Task: estimate the PBE0-D3(BJ)//ωB97X-D3(BJ) result for the gas-phase dissociation Ru(PhEt)(dmbd) → Ru(PhEt) + dmbd (PhEt: ethylbenzene, dmbd: 2,3-dimethylbutadiene) (remark: not checked against measurements).
Answer: energy required to break the bond at T = 0 K 3.66 eV

Q: What does r2SCAN-D4//ωB97X-D3(BJ) give for Br atom loss from gaseous TeOBr to form TeO (remark: not checked against measurements)?
A: The energy required to break the bond at T = 0 K is 2.16 eV.

Task: estimate the B2GP-PLYP-D3(BJ)//ωB97X-D3(BJ) result for the gas-phase dissociation SiCpCl → SiCl + Cp (remark: not checked against measurements).
Answer: energy required to break the bond at T = 0 K 3.22 eV

Q: What does CCSD(T)//ωB97X-D3(BJ) give for H atom loss from gaseous RuH(CO) to form Ru(CO) (remark: not checked against measurements)?
A: The energy required to break the bond at T = 0 K is 2.87 eV.

Task: estimate the r2SCAN-D4//ωB97X-D3(BJ) result for the gas-phase dissociation RuEt(CO)2 → RuEt(CO) + CO (remark: not checked against measurements).
Answer: energy required to break the bond at T = 0 K 2.15 eV

Q: What does PBE0-D3(BJ)//ωB97X-D3(BJ) give for bond scission in a free WF(NH₂) molecule to form WF and NH₂ (remark: not checked against measurements; a ground state's spin is unsure)?
A: The energy required to break the bond at T = 0 K is 4.17 eV.

Task: estimate the PBE0-D3(BJ)//ωB97X-D3(BJ) result for the gas-phase dissociation PtBr(CO) → Pt(CO) + Br (remark: not checked against measurements).
Answer: energy required to break the bond at T = 0 K 2.73 eV

Q: What does ωB97M-V//ωB97X-D3(BJ) give for I atom loss from gaseous SnFI₃ to form SnFI₂ (remark: not checked against measurements)?
A: The energy required to break the bond at T = 0 K is 2.25 eV.

Q: What does PBE0-D3(BJ)//ωB97X-D3(BJ) give for the gas-phase dissociation B(NMe2) → B + NMe2 (remark: not checked against measurements)?
A: The energy required to break the bond at T = 0 K is 5.10 eV.

Task: estimate the B2GP-PLYP-D3(BJ)//ωB97X-D3(BJ) result for the gas-phase dissociation WOCl4(SMe2) → WOCl4 + Me2S (remark: not checked against measurements).
Answer: energy required to break the bond at T = 0 K 0.88 eV

Q: What does PBE0-D3(BJ)//ωB97X-D3(BJ) give for O atom loss from gaseous RuO₂Br₂ to form RuOBr₂ (remark: not checked against measurements; a ground state's spin is unsure)?
A: The energy required to break the bond at T = 0 K is 3.73 eV.

Q: What does B2GP-PLYP-D3(BJ)//ωB97X-D3(BJ) give for the gas-phase dissociation Cu(CNMe) → Cu + CNMe (CNMe: methyl isocyanide) (remark: not checked against measurements)?
A: The energy required to break the bond at T = 0 K is 0.78 eV.

Q: What does PBE0-D3(BJ)//ωB97X-D3(BJ) give for Cl atom loss from gaseous SiCl₂(PH₃) to form SiCl(PH₃) (remark: not checked against measurements)?
A: The energy required to break the bond at T = 0 K is 4.06 eV.

Q: What does PBE0-D3(BJ)//ωB97X-D3(BJ) give for the gas-phase dissociation NHBr2 → NBr2 + H (remark: not checked against measurements)?
A: The energy required to break the bond at T = 0 K is 3.31 eV.

Task: estimate the r2SCAN-D4//ωB97X-D3(BJ) result for the gas-phase dissociation SiMe3(vinyl) → SiMe2(vinyl) + CH3 (remark: not checked against measurements).
Answer: energy required to break the bond at T = 0 K 3.50 eV

Q: What does PBE0-D3(BJ)//ωB97X-D3(BJ) give for the gas-phase dissociation Ti(OH)4 → Ti(OH)3 + OH (remark: not checked against measurements)?
A: The energy required to break the bond at T = 0 K is 4.38 eV.

Task: estimate the r2SCAN-D4//ωB97X-D3(BJ) result for the gas-phase dissociation TiF4(thf) → TiF4 + THF (thf: tetrahydrofuran) (remark: not checked against measurements).
Answer: energy required to break the bond at T = 0 K 0.74 eV

Task: estimate the B2GP-PLYP-D3(BJ)//ωB97X-D3(BJ) result for the scission of a free Si₂H₆ molecule yielding two separate SiH₃ fragments (remark: not checked against measurements).
Answer: energy required to break the bond at T = 0 K 3.20 eV

Task: estimate the CCSD(T)//ωB97X-D3(BJ) result for the gas-phase dissociation GaH2Et → GaHEt + H (remark: not checked against measurements).
Answer: energy required to break the bond at T = 0 K 3.43 eV

Q: What does B2GP-PLYP-D3(BJ)//ωB97X-D3(BJ) give for Cl atom loss from gaseous MoCl₂(OH) to form MoCl(OH) (remark: not checked against measurements)?
A: The energy required to break the bond at T = 0 K is 4.18 eV.

Q: What does CCSD(T)//ωB97X-D3(BJ) give for the gas-phase dissociation SnHEt2 → SnHEt + C2H5 (remark: not checked against measurements)?
A: The energy required to break the bond at T = 0 K is 1.55 eV.

Q: What does ωB97M-V//ωB97X-D3(BJ) give for O atom loss from gaseous WO(OH)₂ to form W(OH)₂ (remark: not checked against measurements; a ground state's spin is unsure)?
A: The energy required to break the bond at T = 0 K is 7.36 eV.

Q: What does PBE0-D3(BJ)//ωB97X-D3(BJ) give for the gas-phase dissociation Nb(NtBu)H3 → NbH3 + NtBu (remark: not checked against measurements; a structure keeps a stray imaginary mode)?
A: The energy required to break the bond at T = 0 K is 5.78 eV.

Q: What does r2SCAN-D4//ωB97X-D3(BJ) give for Cl atom loss from gaseous SiF₂Cl to form SiF₂ (remark: not checked against measurements)?
A: The energy required to break the bond at T = 0 K is 2.99 eV.

Task: estimate the CCSD(T)//ωB97X-D3(BJ) result for H atom loss from gaseous SbH₂(NH₂) to form SbH(NH₂) (remark: not checked against measurements).
Answer: energy required to break the bond at T = 0 K 2.70 eV

Q: What does r2SCAN-D4//ωB97X-D3(BJ) give for O atom loss from gaseous VO₂F to form VOF (remark: not checked against measurements)?
A: The energy required to break the bond at T = 0 K is 6.13 eV.

Task: estimate the ωB97M-V//ωB97X-D3(BJ) result for the gas-phase dissociation Ge(OMe) → Ge + OCH3 (remark: not checked against measurements; an atom's spin-orbit lowering may be too small).
Answer: energy required to break the bond at T = 0 K 3.62 eV

Q: What does CCSD(T)//ωB97X-D3(BJ) give for the gas-phase dissociation BH(OMe) → BH + OCH3 (remark: not checked against measurements)?
A: The energy required to break the bond at T = 0 K is 4.99 eV.

Q: What does ωB97M-V//ωB97X-D3(BJ) give for the gas-phase dissociation GeH2(NMe2) → GeH2 + NMe2 (remark: not checked against measurements)?
A: The energy required to break the bond at T = 0 K is 2.01 eV.

Q: What does ωB97M-V//ωB97X-D3(BJ) give for H atom loss from gaseous GaH₃(PH₃) to form GaH₂(PH₃) (remark: not checked against measurements)?
A: The energy required to break the bond at T = 0 K is 3.44 eV.

Task: estimate the B2GP-PLYP-D3(BJ)//ωB97X-D3(BJ) result for the gas-phase dissociation ZnH(OiPr) → Zn(OiPr) + H (remark: not checked against measurements).
Answer: energy required to break the bond at T = 0 K 3.34 eV

Q: What does PBE0-D3(BJ)//ωB97X-D3(BJ) give for the gas-phase dissociation Ir(C5Me5)(C2H4) → Ir(C2H4) + C5Me5 (remark: not checked against measurements)?
A: The energy required to break the bond at T = 0 K is 4.04 eV.